DFT results

formula	symmetry	system	theory	result
Bi3ScO6	R-3	Zn interstitial	r²SCAN, against HSE06's band edges	defect's donor level, below the conduction-band bottom 1.07 eV; defect's deepest level, from the nearer band edge 1.07 eV
Sc5S7	C2/m	(101) facet	r²SCAN+rVV10	surface energy 0.81 J/m²